MACE-MPA-0 (machine-learned potential) gives 6R-CaGe<sub>2</sub> [R-3m, No. 166] a c<sub>44</sub> of 37.30 GPa, a Voigt-Reuss-Hill Poisson ratio ν<sub>VRH</sub> of 0.253, a longitudinal acoustic velocity (polycrystalline average) of 4.772 km/s, a transverse elastic wave velocity in the polycrystal of 2.744 km/s and a Θ<sub>D</sub> (elastic) of 316.0 K. GGA-PBEsol gives CdSbSnBr [Pmmn] a mean density of states in a window of roughly ±0.2 eV centred on E<sub>F</sub> of 0.273 states/eV per atom. TPSS predicts that Sn<sub>2</sub>GeSeTe<sub>2</sub> [P-3m1, No. 164] (remark: doubtful: the gap is so narrow that the bands may be crossed or inverted) has a calculated smallest direct gap of 0.079 eV. vdW-DF2 predicts that CrO<sub>3</sub> [Ama2, No. 40] (biaxially strained by -3.6% in the (001) plane) (remark: doubtful) has a direction-averaged hole mass m<sub>h</sub> (harmonic mean) of 2.636 m_0.